First-principles data

gaseous Mo(CO)(PH3), name: carbonyl(phosphine)molybdenum by r2SCAN-D4//ωB97X-D3(BJ) (remark: the singlet is spin-contaminated, so the true gap is probably about twice this; a ground state's spin is unsure; the neutral has a lower form) => triplet-to-singlet electronic energy change 0.19 eV
gaseous Cu(acac), acac: acetylacetonato by PBE0-D3(BJ) => molecular dipole moment 0.89 D, HOMO eigenvalue -5.90 eV, theoretical frontier orbital energy gap 4.65 eV, zero-point vibrational energy 295.5 kJ/mol, S°_298 389 J/(mol K), harmonic frequency of the strongest IR band 1438 cm⁻¹
dissociative electron capture by SrBr to give Sr + Br⁻ in the gas phase by CCSD(T)//ωB97X-D3(BJ) (remark: not checked against measurements) => reaction threshold energy from thermochemistry at 0 K 0.29 eV
Cl-loss channel forming CBr$_{3}$⁻ in DEA to gaseous CClBr$_{3}$ by PBE0-D3(BJ)//ωB97X-D3(BJ) (remark: not checked against measurements) => reaction threshold energy from thermochemistry at 0 K 0.64 eV
*NH$_{2}$NH → *NHNH + *H over Cu(111) by optB88-vdW//rev-vdW-DF2 (remark: not checked against measurements) => reaction energy with each species adsorbed separately 0.77 eV
a-InGaZnO$_{4}$ (cooling rate 3 K/ps), O atom (bonded to 1 In, 1 Ga and 1 Zn; 2.39 Å from the defect) at an O vacancy holding one H (charge -1; as H on metal; the missing O was bonded to 2 Ga and 2 Zn; nearest metals Zn at 1.3 Å, Zn at 1.6 Å, Ga at 2.3 Å, In at 2.8 Å and Ga at 3.2 Å) by r²SCAN (remark: not checked against measurements; a learned potential made the glass; it may ionize in a larger cell; metals trap two of the electrons, and in HSE06 such forms are almost never as stable as charge +1; without the cell's charged background, about 0.2 eV higher per unit of positive charge; with the core hole its sign may differ) => O 1s binding energy shift without final-state effects, relative to the O average in the defect-free film 0.29 eV, initial-state chemical shift of the O 1s XPS binding energy from the same atom's defect-free value 0.30 eV
gas-phase reaction MoOCl4 + Si(OH)(OSiH3)3 → MoO(OH)Cl3 + SiCl(OSiH3)3, second reactant: a molecular model of a lone silanol; surface modeled: silica by PBE0-D3(BJ)//ωB97X-D3(BJ) (remark: not checked against measurements) => enthalpy barrier at 298 K with respect to the free reactants on the singlet potential energy surface 50.5 kJ/mol
C atom in an interstitial site of the asymmetric 70° (10 -6 -4 1)/(8 -6 -2 -9) GB in hcp Ru, site ranked 59 of 94 by stability with a machine-learned interatomic potential (1 = most stable), 0.99 solute atoms/nm² by PBEsol + Landauer transport (remark: the same calculation in r2SCAN missed its lab check on pure metals' clean boundaries) => RA_doped − RA_clean 0.112 fΩ m², RA product 0.875 fΩ m², mean probability of electron backscattering into the (10 -6 -4 1) grain for incidence from that grain 55.2 %, mean probability of electron backscattering into the (8 -6 -2 -9) grain for incidence from that grain 60.6 %, ballistic Landauer conductance per unit area 0.6615 ×10¹⁵ S/m²
polar orthorhombic (Pca21) Hf0.5Zr0.5O2 with Sm on 12.5% of the cation sites and compensating vacancies on 3.12% of the O sites, stress-free, one quasi-random Hf14Zr14Sm4O62 cell, single domain, axis 1 the long one and 3 along the polarization as counted from fluorite by r²SCAN (remark: not checked against measurements; the polar phase is strongly distorted) => elastic tensor component C$_{11}$ 307 GPa, elastic tensor component C$_{22}$ 400 GPa, elastic tensor component C$_{33}$ 380 GPa, elastic tensor component C$_{23}$ 133 GPa, elastic tensor component C$_{13}$ 89 GPa, elastic tensor component C$_{12}$ 119 GPa
am-SiO$_{2}$ with a surface OH concentration of 4.1 per nm², N atom (in C2H6NSi; bonded to 2 C and Si; accepting an H bond from O) of the adsorbed product of the step O-SiH(NMe2)2* → O-SiH(NMeCH2)* + HNMe2 (earlier: SiH(NMe2)3 binds at O-H and loses NMe2 as HNMe2), θ = 0.69 nm⁻² by r2SCAN ΔSCF on r2SCAN+rVV10 geometries (remark: its lab check passed, but had no case like this; one small patch, and a learned potential made the glass; the surface is metastable, as it has a lower form; the product may have lower forms) => N 1s XPS binding energy referred to the vacuum level of the surface before adsorption and calibrated to a single measured peak 404.60 eV
m-phase HfO$_{2}$ (P21/c) with a titanium content of 6.25% of all cations, Hf$_{30}$Ti$_{2}$O$_{64}$ SQS supercell, one configuration, matched to the polar phase's (001) plane at +2% biaxial strain, own lowest-energy orientation by r2SCAN+rVV10 => mean net Bader charge of Ti 2.35 e, mean net Bader charge of Hf 2.72 e, mean net Bader charge of O -1.35 e
I atom transfer from adsorbed SiF$_{3}$I to the Si-terminated NbSi$_{2}$(10-12) surface, leaving SiF$_{3}$* by RPBE//rev-vdW-DF2 (remark: the reactant is unbound in this method, so this means little) => E$_{a}$ from the adsorbed reactant 0.22 eV
zincblende SiGe, interstitial O atom complexed with an interstitial F atom, an ordered alloy, charge -1, atom: Si with 1 O at 1.63 Å, 1 F at 1.78 Å and 3 Ge at 2.38 to 2.49 Å, 1.6 Å from the defect by r2SCAN ΔSCF (remark: such values missed their lab check; one k-point can split like atoms by about 0.3 eV; the frozen core may make Si's shifts 10 to 20% too large) => binding-energy shift of the Si 2p photoemission peak from its position in the defect-free material 0.40 eV, Si 2p initial-state CLS vs. defect-free bulk -0.05 eV, final-state contribution to the Si 2p core-level shift relative to the perfect crystal 0.45 eV
β-Si3N4(0001) with 6.0 NH2 and 6.0 NH per nm², N atom (in C4H12HfN2; bonded to 2 C and Hf; one of 2 alike) of the adsorbed product of the step N-H* + N-Hf(NMe2)3* → (N)2Hf(NMe2)2* + HNMe2 (earlier: Hf(NMe2)4 binds at N-H and loses NMe2 as HNMe2), coverage 0.67 per nm² by r2SCAN ΔSCF on r2SCAN+rVV10 geometries (remark: its lab check passed, but had no case like this; the product may have lower forms) => N 1s XPS binding energy referred to the vacuum level of the surface before adsorption and calibrated to a single measured peak 401.63 eV, XPS chemical shift of N 1s from the substrate component 1.21 eV, initial-state contribution to the substrate-referenced nitrogen 1s binding-energy shift 0.84 eV, N 1s XPS shift due to final-state effects, measured from the substrate's own peak 0.37 eV
vapor-phase conversion of Ni(CO)$_{3}$ into NiH(CH$_{3}$)(CO)$_{3}$ via CH$_{4}$ oxidative addition by transition-state theory with Eckart tunneling on PW6B95-D3(BJ)//ωB97X-D3(BJ) (remark: the same calculation in ωB97M-V missed its lab check on rates; a far lower saddle may exist; may be far slower at low pressure) => log10 rate constant (cm3 molecule-1 s-1, 100 °C, high-P limit) -45.0, log10 rate constant (cm3 molecule-1 s-1, 200 °C, high-P limit) -38.1, log10 rate constant (cm3 molecule-1 s-1, 300 °C, high-P limit) -33.6, log10 rate constant (cm3 molecule-1 s-1, 400 °C, high-P limit) -30.4
monoclinic HZO (space group Pc, monoclinic), substitutional Au on the Hf site, polar orthorhombic phase, alternating Hf/Zr (001) layers, charge state -3 by r²SCAN => atoms-in-molecules (AIM) charge of one oxygen atom 3.1 Å from the defect's center -1.32 e, atoms-in-molecules (AIM) charge of one zirconium atom 3.3 Å from the defect's center 2.60 e, atoms-in-molecules (AIM) charge of one zirconium atom 3.4 Å from the defect's center 2.64 e, atoms-in-molecules (AIM) charge of one hafnium atom 3.4 Å from the defect's center 2.63 e, atoms-in-molecules (AIM) charge of one hafnium atom 3.5 Å from the defect's center 2.61 e, atoms-in-molecules (AIM) charge of one zirconium atom 3.6 Å from the defect's center 2.66 e